First-principles data

Formula	Space group	Theory	Mean linear thermal expansion coefficient at 300 K (full QHA, PBEsol) [ppm/K]	Fraction of the positive contribution to thermal expansion canceled by modes with negative Grüneisen parameters at 300 K (PBEsol) [%]
Na5Ca4(AsO4)4F	I-4	PBEsol	22.5	0.00